pristine Ru(0001), (cyclopentadienyl)tris(dimethylamido)hafnium adsorbed on a full inhibitor layer of hexanethiol (bound by HexSH → C6H13S* + ½ H2; 5.7 per nm²), less one molecule per cell,, 1.57 nm² supercell, gas pressure 10 Pa | transition-state theory on optB88-vdW//r2SCAN+rVV10 (remark: not checked against measurements; with estimated vibrations) | log10 of the equilibrium fractional coverage by the intact molecule, ignoring reactions (250 °C) -6.6
amorphous Ga-Zn oxide (Ga:Zn = 1:1), Zn atom (neighbours O at 1.86, 1.92 and 1.97 Å; nearest metal Zn at 2.84 Å; 1.97 Å from the defect) at an O vacancy (charge +1; the missing O was bonded to 1 Ga and 3 Zn; nearest metals Zn at 1.9 Å, Zn at 2.0 Å, Zn at 2.1 Å, Ga at 2.1 Å and Ga at 3.2 Å) | LAK on r2SCAN geometries (remark: a learned potential made the glass; this form is never the stable one in HSE06) | net s spin on the atom (in its PAW sphere) 0.007 electrons | net p spin on the atom (in its PAW sphere) 0.015 electrons | net d spin on the atom (in its PAW sphere) 0.011 electrons
amorphous 1:1:2 indium-gallium-zinc oxide, O atom (bonded to 2 In and 1 Zn at 1.92 to 2.08 Å), non-defective cell, melt-quench realization 3 | r2SCAN (remark: such values missed their lab check; a learned potential made the glass) | quadrupole coupling C_Q of ¹⁷O 4.65 MHz | field-gradient asymmetry η 0.56
electron-induced loss of a singly charged chlorine cation from gas-phase RuCl₂(CO)₂ leaving neutral RuCl(CO)₂ and 2 free electrons | r2SCAN-D4//ωB97X-D3(BJ) (remark: not checked against measurements) | thermochemical threshold energy at 0 K 16.01 eV